First-principles data

Task: estimate the PBEsol ΔSCF on r²SCAN+rVV10 geometries result for a surface Ru atom (bonded to 9 Ru, and to Si of the adsorbate; level with the adsorbate-free surface's top heavy atom; one of 2 alike) beside intact adsorbed SiH2 on clean Ru(0001) (adsorbate coverage of 0.99 per nm²) (remark: its lab check passed, but had no case like this; partly dissociated, with a bond stretched by over 18%; at best metastable, as a reacted form is lower).
Answer: Ru 3d5/2 XPS peak position on a Fermi-referenced binding-energy scale calibrated with one measured line 279.60 eV and Ru 3d5/2 relative binding energy (substrate line set to zero) -0.39 eV

Q: What does r²SCAN ΔSCF on r²SCAN+rVV10 geometries give for a surface Ru atom (bonded to H, 6 Al and 4 Ru; level with the adsorbate-free surface's top heavy atom; one of 2 alike) beside reacted Pt(MeCp)Me3 (split into C8H12Pt (on Al and Ru), CH3 (on Al and Ru) and H (on Ru)) on clean RuAl(110) (adsorbate coverage of 1.00 per nm²) (remark: its lab check passed, but had no case like this; its calibration, in a metal, may not carry over; other products may be lower)?
A: The Ru 3d5/2 XPS peak position on a Fermi-referenced binding-energy scale calibrated with one measured line is 278.55 eV.